Calculated properties

transition-state theory on ωB97M-V//r²SCAN+rVV10 with a CCSD(T) cluster correction predicts that the etch step (*Si)2(*SiH)SiH + H2O(g) + H2O(g) → (*Si)(*SiH)SiH(OH) + *SiH + H2O(g) (H2O breaking the Si-Si back bond, with a second H2O as the proton's relay) on Si(100)-(2×1):H with one H on each dimer atom (1.18 nm² surface cell) (remark: r2SCAN+rVV10 missed its lab check on barriers) has a log10 of the first-order rate constant in s⁻¹ for reaction of the adsorbed reactant at 25 °C of -21.4, a log10 of the first-order rate constant in s⁻¹ for reaction of the adsorbed reactant at 250 °C of -7.9 and a log10 of the first-order rate constant in s⁻¹ for reaction of the adsorbed reactant at 600 °C of -0.8.

transition-state theory on HSE06-D3(BJ)//r²SCAN+rVV10 predicts that the etch step (*O)3Si(OH) + H2O(g) + H2O(g) → (*O)2Si(OH)2 + *OH + H2O(g) (H2O breaking the Si-O back bond, with a second H2O as the proton's relay) on amorphous SiO$_{2}$ with an OH coverage of 4.1 nm⁻² (one Si at the site coordinated before the step to O at 1.59, 1.61, 1.64 and 1.65 Å, 1.45 nm² simulation cell) (remark: r2SCAN+rVV10 missed its lab check on barriers; a higher saddle may lie on the way; one patch of a glass that a learned potential made; one site of one small amorphous model; the surface is metastable, as it has a lower form) has a log10 of the first-order rate constant in s⁻¹ for reaction of the adsorbed reactant at 25 °C of -12.2, a log10 of the first-order rate constant in s⁻¹ for reaction of the adsorbed reactant at 250 °C of -2.2 and a log10 of the first-order rate constant in s⁻¹ for reaction of the adsorbed reactant at 600 °C of 3.1.

transition-state theory on HSE06-D3(BJ)//r²SCAN+rVV10 predicts that the reaction GeH3* → GeH2* + H* (decomposition of an adsorbed fragment; the group's H moves to a surface Ge atom that is three or more bonds from its site, and its Ge atom bonds to a surface Ge atom that is two bonds from its site) at the two atoms of one dimer (Ge-GeH3 and Ge-H) on otherwise unpassivated Si(001)-(2×1) with Ge in the topmost layer (2.36 nm² surface cell) (remark: r2SCAN+rVV10 missed its lab check on barriers; a state with two lone dangling bonds may have a lower, spin-polarized form) has a base-10 logarithm of the barrier-crossing rate constant in s⁻¹ at 400 °C of 3.6, a base-10 logarithm of the barrier-crossing rate constant in s⁻¹ at 600 °C of 5.6, a base-10 logarithm of the barrier-crossing rate constant in s⁻¹ at 800 °C of 6.8 and a base-10 logarithm of the barrier-crossing rate constant in s⁻¹ at 1000 °C of 7.6.